Calculated properties

* La₂NiO₆Pt [C2/m], uud spin arrangement: PBEsol mean nearest-neighbour (NN) spacing 2.081 Å
* xenon [Im3̄m], +1.2% shear deformation between [001] and [110]: HSE06+D3 theoretical Eg (direct) 7.366 eV, energy relative to the unstrained structure 0.064 meV atom⁻¹, shear stress τ 0.020 GPa [lab value: unstrained Xe (solid, Fm-3m): band gap 9.3 eV (55 K)]
* Lu2Mn2O3Se2 [I4/mmm]: PBEsol (remark: not the ground state) ρ 8.231 g cm⁻³, mean nearest-neighbour (NN) spacing 2.208 Å, a-axis lattice constant 3.824 Å, lattice parameter c 18.37 Å, mean Mn-site bond distance (CN = 2) 1.912 Å
* HfPbS₃ [R3m]: HSE06 ρ 6.343 g cm⁻³, mean nearest-neighbour (NN) spacing 2.521 Å, a-axis lattice constant 7.004 Å, lattice parameter c 8.908 Å, shortest Pb nearest-neighbor distance 2.782 Å [lab value: HfPbS3 (orthorhombic, Pnma): density 6.84 g/cm³ (X-ray density)]